Calculated properties

Q: What does HSE06 give for PdPtAgZn (I4/mmm)?
A: The formation energy from the elements is -0.44 eV/atom.

Q: What does optB88-vdW give for Ba2CuInO3S (P4/nmm, tetragonal)?
A: The calculated electronic band gap is 0.44 eV.

Q: What does LAK give for AlGaV4 (Cmmm, orthorhombic)?
A: The formation energy from the elements is -0.23 eV/atom.

Task: estimate the MS-PBEl result for Si2H4O2SSe (Pc) (at 2 GPa).
Answer: calculated electronic band gap 3.67 eV

Task: estimate the LDA result for Mn2Pd3 (I4/mmm, tetragonal) (spiral magnetic structure, 120° turn angle).
Answer: calculated electronic band gap 0.00 eV

Task: estimate the r²SCAN result for Pt3Se (Cmcm) (at 8 GPa).
Answer: mean atomic volume 16.1 A^3/atom

Q: What does r2SCAN+rVV10 give for AlMn2S8V3 (R-3m, rhombohedral)?
A: The formation energy from the elements is -1.27 eV/atom.

Q: What does HSE06 give for N2STe2Y4 (C2/m, monoclinic) (-1.6% uniaxial deformation along [001])?
A: The lattice parameter a is 13.76 Å, the unit-cell edge length b is 4.009 Å, the lattice constant c is 10.22 Å, the D_calc is 5.186 g/cc, the mean distance to the closest neighbouring atom is 2.427 Å and the minimum distance from Y to its nearest neighbors is 2.127 Å.

Task: estimate the rVV10+U result for SiSm2Zn (P4/mmm, tetragonal) (remark: doubtful).
Answer: density of electronic states g(E) within roughly 0.2 eV on either side of the Fermi level 0.661 states/eV per atom

Q: What does r²SCAN give for FePtRh (I4mm, tetragonal) (applied [001]–[100] shear of +3.6%) (remark: not the ground state)?
A: The calculated electronic band gap is 0.00 eV.

Task: estimate the PBEsol+D3(BJ) result for SSe3Sn3Te2 (P3m1, trigonal) (0% unlike-species pairs, P3m1 ordering).
Answer: density of electronic states g(E) within roughly 0.4 eV on either side of the Fermi level 0.265 states/eV per atom

Q: What does mBEEF give for tricalcium aluminate (I4/mmm, tetragonal)?
A: The orientationally averaged effective hole mass (harmonic average) is 1.072 m₀.

Task: estimate the HSE06 result for BaCuZn3 (Pm-3m, cubic).
Answer: formation energy from the elements -0.08 eV/atom

Q: What does LDA give for Lu2N2P (I4/mmm, tetragonal)?
A: The lowest zone-center optical phonon frequency (negative if imaginary) is 77.93 cm^-1.

Task: estimate the r²SCAN result for In2N5Sc2Y (C2/m, monoclinic).
Answer: D_calc 6.309 g/cc, mean distance to the closest neighbouring atom 2.276 Å, lattice parameter a 5.684 Å, unit-cell edge length b 16.54 Å, lattice constant c 5.681 Å and β (conventional cell) 109.4 °

Q: What does PBEsol+DMFT give for Co4GePtSi4V2 (I4mm, tetragonal) (at p = 10 GPa)?
A: The highest long-lived on-site d-electron moment in the paramagnetic (PM) phase is 0.356 Bohr magnetons, the largest instantaneous d-shell magnetic moment is 1.853 Bohr magnetons and the quasiparticle mass renormalization is 1.384.

Task: estimate the TM result for Ni3O7P (R3m, rhombohedral) (remark: not the ground state; doubtful: it includes the strain energy of another functional's geometry).
Answer: formation energy from the elements -1.08 eV/atom

Q: What does HSE06 give for MoPb2Ti3 (Cmmm, orthorhombic)?
A: The density of electronic states g(E) within roughly 0.2 eV on either side of the Fermi level is 0.634 states/eV per atom, the shear modulus (VRH average) is 46.59 GPa, the Hill-averaged Young's modulus is 125.0 GPa, the ν (Hill average) is 0.342, the longitudinal acoustic velocity (polycrystalline average) is 4.430 km/s and the shear sound speed (polycrystalline) is 2.170 km/s.

Task: estimate the r²SCAN result for CdCr2O6V (R3, rhombohedral) (+2% uniaxial deformation along [11-20]).
Answer: mean atomic volume 10.5 A^3/atom

Task: estimate the r²SCAN result for InSSc2 (R-3m, rhombohedral) (-3% uniaxial deformation along [1-100]).
Answer: lattice parameter a 3.498 Å, lattice constant c 22.91 Å, D_calc 4.773 g/cc, mean distance to the closest neighbouring atom 2.663 Å, minimum distance from S to its nearest neighbors 2.526 Å and longest center-to-vertex distance in the S coordination polyhedron 2.546 Å

Q: What does PBEsol give for MnRh2Ti (P4/mmm, tetragonal) (remark: not the ground state; without LO-TO splitting)?
A: The highest optical phonon frequency at Γ is 265 cm^-1.

Task: estimate the r²SCAN result for HgLi2Se4Si (I-42m, tetragonal).
Answer: second-order elastic constant C13 28.37 GPa, second-order elastic constant C33 45.72 GPa, second-order elastic constant C44 18.02 GPa, ν (Hill average) 0.311, longitudinal acoustic velocity (polycrystalline average) 3.519 km/s and shear sound speed (polycrystalline) 1.842 km/s

Task: estimate the HSE06 result for LaCrH6 (R-3m) (remark: not the ground state).
Answer: net magnetization 0.38 μB/atom

Q: What does vdW-DF give for CdSnSeTe (P63mc) (remark: doubtful: it includes the strain energy of another functional's geometry)?
A: The formation energy from the elements is -0.31 eV/atom.

Task: estimate the PET-OMat-S+D3(BJ) (machine-learned potential) result for As3Mg2Sb (Cmc21, orthorhombic).
Answer: mean atomic volume 27.2 A^3/atom

Experimentally, CdSe (P63mc) has a Poisson's ratio of 0.37, a longitudinal speed of sound of 3.86 km/s (300 K) and a Debye temperature of 181 K. Experimentally, CdSe (hexagonal, class 6mm, P63mc) has a transverse speed of sound of 1540 m/s (piezoelectrically stiffened shear mode v4D).
Task: estimate the LDA result for cubic cadmium selenide (F-43m, cubic).
Answer: second-order elastic constant C44 23.70 GPa, ν (Hill average) 0.376, longitudinal acoustic velocity (polycrystalline average) 3.714 km/s, shear sound speed (polycrystalline) 1.657 km/s and θD from the mean sound velocity 185.4 K

Q: What does HSE06 give for BaLaFe2O5 (P4/mmm) (spins ferromagnetic)?
A: The net magnetization is 1.00 μB/atom.

Q: What does LAK give for LiVPtZn (F-43m)?
A: The mean atomic volume is 13.7 A^3/atom.

Q: What does PBEsol give for Cl2ILi (P63/mmc, hexagonal)?
A: The me* is 0.50 m₀.

Q: What does r²SCAN give for Hg2PbTe4Zn (R3m, rhombohedral)?
A: The formation energy from the elements is -0.27 eV/atom.

Q: What does r²SCAN give for VGe2 (Fddd)?
A: The lattice parameter a is 4.788 Å, the unit-cell edge length b is 8.482 Å, the lattice constant c is 8.576 Å, the D_calc is 7.484 g/cc, the mean distance to the closest neighbouring atom is 2.549 Å and the d_min(V–any atom) is 2.561 Å.

Q: What does r²SCAN give for CrNiRh4Zn2 (P4/mmm, tetragonal)?
A: The density of electronic states g(E) within roughly 0.2 eV on either side of the Fermi level is 1.016 states/eV per atom.